- 4H-silicon carbide, W interstitial, most favourable atomic arrangement for each defect charge: HSE (remark: not checked against measurements) double donor level (2+/+) above E_v 1.14 eV, pressure coefficient of the (+2/+1) charge transition level with respect to the valence band edge -2 meV/GPa, rate of change with pressure of E_C − E_T for the (+2/+1) level 5 meV/GPa
- bare Mo(110) surface, reaction Mo(CO)6 → Mo(CO)5* + CO* at a full inhibitor layer of butanoic acid (bound by nPrCOOH → C4H7O* + O* + ½ H2; 3.9 per nm²), less one molecule per cell,, 1.54 nm² periodic slab model: optB88-vdW//r²SCAN+rVV10 (remark: not checked against measurements) energy of the adsorbed products relative to the separated reactants -1.10 eV
- amorphous WO3 with 4.1 × 10¹⁴ OH/cm² (model of W native oxide), tetrakis(dimethylamido)hafnium adsorbed on a full inhibitor layer of bis(dimethylamino)dimethylsilane (bound by SiMe2(NMe2)2 + 2 H* → SiC4H13N* + C2H7N; 2.0 per nm²), less one molecule per cell,, 1.46 nm² supercell, gas pressure 10 Pa: transition-state theory on optB88-vdW//r²SCAN+rVV10 (remark: not checked against measurements; one patch of a glass that a learned potential made; with estimated vibrations) log10 of the equilibrium fractional coverage by the intact molecule at 250 °C, ignoring reactions -4.5
- ligand-exchange equilibrium [MoO3(C2H4NO2)(H2O)]⁻ + C2H5NO2 ⇌ [MoO3(C2H4NO2)(C2H5NO2)]⁻ + H2O in water, ligand, in any protonation state: glycinate: ωB97M-V/SMD//B3LYP-D4 with 12 explicit outer waters plus a DLPNO-CCSD(T) correction found without them (remark: not checked against measurements, and ωB97M-V/SMD's mean absolute error on binding constants is 1.8 log units) log K_eq at 25 °C -0.3